According to transition-state theory on optB88-vdW//r²SCAN+rVV10, the reaction OH* + toluidine → C7H8N* + H2O (toluidine = p-toluidine) on methylated a-SiO₂ representing SiOCH, with surface densities of 2.8 nm⁻² for Si-CH₃ and 1.4 nm⁻² for OH (1.45 nm² slab cell, gas phase at 10 Pa) (remark: r2SCAN+rVV10 missed its lab check on sticking probabilities; one patch of a glass that a learned potential made; the slab may have a lower form) has an Arrhenius activation energy for reaction from the adsorbed state (250 °C) of 1.91 eV, a lg(k/s⁻¹) for the reaction starting from the adsorbed state, 250 °C of -6.4, a decadic logarithm of the reverse reaction rate constant, k in s⁻¹, at 250 °C of 0.8 and a log10 of the reaction probability at 250 °C of -13.5.
At the LAK on r²SCAN geometries level, a Ga atom (bonded to 4 O at 1.80 to 1.95 Å) in low-density amorphous InGaZnO₄ (4.75 g/cm³) (sample 4, generated by quenching, no defect introduced) (remark: such values missed their lab check; a learned potential made the glass) shows a C_Q(⁷¹Ga) of -23.2 MHz.